Within r2SCAN, ScZr2 (Cmcm) is found to have a ΔE_f of -0.01 eV/atom.
Within r2SCAN, Sc2O2Se (Fddd) is found to have a ΔE_f of -3.18 eV/atom.
Rb2AcUTe4 (P2/m) was studied in r2SCAN+rVV10, where its ΔE_f equals -1.50 eV/atom.
AgCrF6 (P-1) was studied in r2SCAN+U, where its ΔE_f equals -2.16 eV/atom.
Within r2SCAN+rVV10, BaLa4Sb5 (Immm) is found to have a ΔE_f of -1.39 eV/atom.
LiTlHg2Br6 (C2/c) was studied in r2SCAN+rVV10, where its ΔE_f equals -0.79 eV/atom.
Within r2SCAN, CdCo2Se4 (Fd-3m) is found to have a ΔE_f of -0.41 eV/atom.
Within r2SCAN+U+rVV10, K2MoI2Cl4 (C2/m) is found to have a ΔE_f of -1.40 eV/atom.
C7H14BrNO (P-1) was studied in r2SCAN+rVV10, where its ΔE_f equals -0.21 eV/atom.
Tl2U2TiSe6 (C2/m) was studied in r2SCAN+rVV10, where its ΔE_f equals -1.21 eV/atom.
Li4Sr2PbSn (Pmm2) was studied in r2SCAN, where its ΔE_f equals -0.54 eV/atom.
Ni3TeSe (P21/m) was studied in r2SCAN, where its ΔE_f equals -0.16 eV/atom.
Within r2SCAN+U+rVV10, Cs2RbFeCl6 (Fm-3m) is found to have a ΔE_f of -1.84 eV/atom.
Ni14SiP (P4/mmm) was studied in r2SCAN, where its ΔE_f equals -0.14 eV/atom.
Ba4PdP (C2/m) was studied in r2SCAN+rVV10, where its ΔE_f equals -0.68 eV/atom.
SrLa3Mg4 (Pmmm) was studied in r2SCAN, where its ΔE_f equals -0.09 eV/atom.
Within r2SCAN, Sr2Cu4AsP3 (P-4m2) is found to have a ΔE_f of -0.62 eV/atom.
Within r2SCAN, TiTa2Ge6 (C222) is found to have a ΔE_f of -0.28 eV/atom.
Within r2SCAN, SrAuZn2Si (I4mm) is found to have a ΔE_f of -0.49 eV/atom.
Ba8PtAu3 (C222) was studied in r2SCAN, where its ΔE_f equals -0.61 eV/atom.
Nd2HfS5 (Pnma) was studied in r2SCAN, where its ΔE_f equals -2.20 eV/atom.
Within r2SCAN, Zr3Bi (P4/mmm) is found to have a ΔE_f of -0.25 eV/atom.
TaMnSi (P-62m) was studied in r2SCAN, where its ΔE_f equals -0.56 eV/atom.
Sc6PtP2S3 (C2/m) was studied in r2SCAN, where its ΔE_f equals -1.82 eV/atom.
La2Pd5Cu2In (P4/mbm) was studied in r2SCAN, where its ΔE_f equals -0.67 eV/atom.
Pb2(AsF6)(HF2)F2 (P-1) was studied in r2SCAN+rVV10, where its ΔE_f equals -2.41 eV/atom.
Within r2SCAN+rVV10, Sr2Pt4Bi3Sb (P-4m2) is found to have a ΔE_f of -0.64 eV/atom.
Within r2SCAN+rVV10, Tl4Y3BiTe8 (R-3m) is found to have a ΔE_f of -1.01 eV/atom.
SrMgIn2Ga (I-4m2) was studied in r2SCAN, where its ΔE_f equals -0.40 eV/atom.
Within r2SCAN, ScIrGa5 (P4/mmm) is found to have a ΔE_f of -0.55 eV/atom.
ponomarevite (K4Cu4OCl10) was studied in r2SCAN+U, where its ΔE_f equals -1.41 eV/atom.
Within r2SCAN, TlMnRhSe3 (Cmcm) is found to have a ΔE_f of -0.58 eV/atom.